DFT results

Crystal & Symmetry & Functional & Result \\
\hline
As1 Sc4 Te3 & Cmmm & the bands' velocities (r2SCAN, with PBEsol's spin-orbit correction) & plasma energy ħω_p (r2SCAN) 2.94 eV \\
Ag1 Cd1 Zr2 & P4mm & DFT-r2SCAN & plasma energy ħω_p (r2SCAN) 4.22 eV; 300 K resistivity of 8-nm-wide square nanowires calculated with the r²SCAN functional 41.2 μΩ-cm; r2SCAN electron-phonon resistivity at 77 K in the Ziman approximation 4.37 μΩ-cm; electron transport lifetime τtr at 300 K (Drude model, r2SCAN) 11.7 fs; r2SCAN phonon-limited TCR at 300 K 0.351 % per K; ratio of the resistivity along the least conductive direction to that along the most conductive 1.18 \\